Within RPBE at r²SCAN's lattice, the germanium–magnesium complex (Ge_Si–Mg_Si) in β-Si₃N₄ (Cs geometry, charge q = -1) is found to have an average distance between the defect Mg atom and 4 neighboring N atoms of 1.932 angstrom.